First-principles data

When a Zn atom (neighbours O at 1.94, 1.99, 2.07 and 2.08 Å; H at 1.86 Å; nearest metal Zn at 2.90 Å; 1.86 Å from the defect) at an O vacancy holding two H (charge +1; as two H on metals; the missing O was bonded to 1 Ga and 2 Zn; nearest metals Ga at 1.9 Å, Zn at 2.0 Å, Zn at 2.2 Å, Zn at 3.2 Å and Ga at 3.3 Å) in amorphous multicomponent oxide with In, Ga and Zn cations in a mole ratio of 1:1:2 is calculated with HSE06 on r2SCAN geometries (remark: a learned potential made the glass; the structure isn't a minimum in HSE06; the isotropic part lacks core polarization; this form is never the stable one in HSE06), the contact hyperfine coupling to the Zn-67 nucleus is -35.1 MHz, the smallest-magnitude ⁶⁷Zn A-tensor principal component is -23.2 MHz, the intermediate-magnitude principal value of the ⁶⁷Zn hyperfine tensor is -38.8 MHz and the ⁶⁷Zn hyperfine tensor eigenvalue of greatest magnitude is -43.2 MHz. When aqueous [Sn(C2O4)(OH)4]²⁻ (octahedral, singlet, ligand bound by 2 carboxyl O; ligand, in any protonation state: oxalate) is calculated with B3LYP-D4/C-PCM with no outer waters, the highest normal-mode frequency (harmonic) is 3796 1/cm. When an V(110) substrate with a pseudomorphic Pt coating is calculated with r2SCAN+rVV10 (remark: this method missed its lab check on wetting; the slab's magnetism may be an artefact), the layer 2 addition energy per atom, relative to the equilibrium bulk metal is 0.27 eV and the burial energy per atom of the first monolayer, below the substrate's top layer is 0.71 eV. We ran CCSD(T)//ωB97X-D3(BJ) on the reaction MnOF2(g) → MnOF(g) + F(g) (remark: not checked against measurements; some of this molecule's thresholds have a large triples correction; spin-contaminated) and found that its BDE at 0 K is 4.26 eV. When gaseous CF3SF5 (name: trifluoromethylsulfur pentafluoride) is calculated with ωB97X-D3(BJ), the zero-point vibrational energy is 0.903 eV. We ran hybrid DFT (HSE06) on interstitial tungsten in wurtzite GaN in P6_3mc, no. 186 (overall spin moment 0 μB when the defect charge is +6, 1 μB when it is +5, metastable arrangement when it is +5) (remark: the same atoms are lower as another defect; an unsure charge correction; such barriers missed their lab check, and real ones can be far lower) and found that its activation barrier for capture of an electron at charge +6, Marcus model is 1.52 eV, its Eb,p (classical, CC diagram, q = +5 before capture) is 0.07 eV and its Marcus activation energy for hole capture by the defect in charge state +5 is 0.06 eV. In the lab, NiSi (Pnma) shows a work function of 4.84 eV (approximate value). We ran optB88-vdW//rev-vdW-DF2 on the (101) face of nickel silicide (NiSi) in Pnma, no. 62 (outer planes as cut: Si/Ni/Ni/Ni2 at depths of 0.0/0.1/0.2/1.6 Å, axes: 5.2 × 3.4 × 5.6 Å) (remark: not checked against measurements) and found that its work function Φ is 4.79 eV. We ran DFT (r2SCAN) on interstitial H near the interface of amorphous HfO2 on amorphous InGaZn4O7 (5.8 Å into the amorphous HfO2 from interface 2, bonded to 1 O at charge +1, bonded to 2 Hf at charge -1) (remark: one site in one model; one charge is only metastable; its depth differs with its charge; the same calculation in HSE06 missed its lab check) and found that its defect level (+1/0) above EV of a-InGaZn4O7 is 4.84 eV and its defect level (+1/-1) above EV of a-InGaZn4O7 is 3.05 eV.